Calculated properties

r²SCAN+rVV10 gives a shorted capacitor of wurtzite Al0.67Sc0.33N (0001) between Pt(111) electrodes (8 cation planes thick, ordered alloy with zigzag chains of the rarer cation, fcc Pt strained to fit the film, abrupt single-domain model, with 1/3 N removed for each outermost cation at its top interface, polarized toward the top interface, at the interface that the polarization points toward) (remark: not checked against measurements) an interfacial Al–Pt contact density (Al in the film, Pt in the electrode) of 21.7 per nm², a d$_{min}$(Al_film–Pt_electrode) of 2.41 Å, an avg. contact length, film Al to electrode Pt of 2.58 Å, an interfacial Sc–Pt contact density (Sc in the film, Pt in the electrode) of 14.5 per nm², a d$_{min}$(Sc_film–Pt_electrode) of 2.60 Å and an avg. contact length, film Sc to electrode Pt of 2.83 Å.